First-principles data

A Ga(Al) center in indium aluminum nitride In6AlN7 [R3m, No. 160] (1 of 4 replaced) was studied in r²SCAN+D3(BJ), where its substitution energy equals 1.59 eV.
the platinum silver germanide Pt2AgGe [C2/m, No. 12] was studied in GGA-PBEsol, where its DOS near E_F (about ±0.4 eV) equals 0.347 states/eV per atom.
Co5GeSi4 [P4/m] was studied in r²SCAN+rVV10, where its formation energy equals -0.21 eV per atom.
A neutral v(Au) center (next to 1 Ag and 6 Ba) in Ba6PdAu2Ag intermetallic [R3, No. 146] (30-atom supercell, referenced to the pure elements) was studied in MACE-MPA-0 (machine-learned potential), where its ΔE_f equals 1.45 eV.
SrMn2Si2 [Fmmm] was studied in HSE06, where its DOS near E_F (about ±0.4 eV) equals 0.300 states/eV per atom, its degree of spin polarisation around E_F equals -25.23 % and its maximum local spin moment equals 4.287 Bohr magnetons.
Within GGA-PBEsol, a Si(Cu) center in T′-La2CuO4 [I4/mmm, No. 139] (1 of 5 replaced) is found to have an average nearest-neighbor distance at the 4-coordinate dopant site of 1.637 Å and a lattice volume change on a per-atom basis of 6.659 %.
Within HSE06, a neutral B(i) center in hafnium rhodium arsenide HfRhAs [Pnma, No. 62] (24-atom supercell) is found to have a DOS near E_F (about ±0.4 eV) of 0.263 states/eV per atom.
ordered V3Te0.5Se0.5 [Pm-3, No. 200] was studied in WC, where its DOS near E_F (about ±0.4 eV) equals 0.656 states/eV per atom, its VRH shear modulus G equals 103.8 GPa, its E_Hill equals 262.7 GPa, its highest Γ-point phonon frequency of the simulation cell equals 297.1 cm^-1, its polycrystalline Poisson's ratio ν (Hill average) equals 0.265 and its longitudinal sound velocity v_l (polycrystalline) equals 6.499 km/s.
An In(Ga) center (5-fold site) in LaGa6 intermetallic [P4/nbm, No. 125] (1 of 24 replaced) was studied in r²SCAN, where its substitution energy equals 0.41 eV.
A (10-10)-oriented surface of SrPd2Ga intermetallic [P6_3/mmc, No. 194] (3.8-Å-thick slab) was studied in GGA-PBEsol, where its E_surf equals 1.31 J m⁻².
Within GGA-PBEsol, a Ge(Sn) center in strontium magnesium tin silicide SrMg2SnSi [I4mm, No. 107] (1 of 5 replaced) is found to have a DOS near E_F (about ±0.4 eV) of 0.367 states/eV per atom.
Within LDA, a neutral W-on-Mo antisite (site 1 of 2) in WMoS2Te2 [Pm] (24-atom cell, from the pure elements) (remark: doubtful: it includes the strain energy of another functional's geometry) is found to have a ΔE_f of 0.50 eV.
A neutral v(Sr) center (10-fold site) in strontium chromium oxide Sr3Cr2O8 [C2, No. 5] (26-atom supercell) was studied in HSE06 (remark: doubtful: the result may owe much to the strain of another method's geometry), where its computed widest band gap in the vicinity of the Fermi level equals 1.111 eV and its computed E_LUMO − E_HOMO equals 1.111 eV.
Within optB86b-vdW, a (0 0 1)-oriented surface of yttrium copper phosphide YCu4P2 [P4_2/mnm, No. 136] (9.4-Å-thick slab) (remark: doubtful: it includes the strain energy of another functional's geometry) is found to have an E_surf of 1.50 J m⁻².
A Se(N) center in K2NiPbN6O12 [Fm-3, No. 202] (1 of 12 replaced) was studied in LDA, where its net magnetic moment of the simulation cell (spin only) equals 3 Bohr magnetons and its maximum local spin moment equals 1.287 Bohr magnetons.
ZrPd12Bi3 [P4/mmm] was studied in GGA-PBEsol (remark: doubtful: the average over energy may be far from the value at the Fermi level itself, and can even change the other way), where its DOS near E_F (about ±0.4 eV) equals 0.522 states/eV per atom.